First-principles data

| Crystal | Space group | Theory | Absorption of a small sphere in water (400 to 700 nm) [μm²/μm³] | Absorption of a small sphere in water (700 to 1350 nm) [μm²/μm³] |
|---|---|---|---|---|
| Hf-Nb-Ru compound Hf3NbRu2 | P4/mmm | r²SCAN | 13 | 4.3 |
| lanthanum platinum telluride (La2Pt2Te) | I4/mmm | r2SCAN+rVV10 | 14 | 4.3 |